Task: estimate the GAM result for RhPt$_{7}$ intermetallic [Fm$\bar{3}$m] (same cell size and shape as RhLi$_{7}$).
Answer: mean density of states in a window of roughly ±0.2 eV centred on E$_{F}$ 2.350 states/eV per atom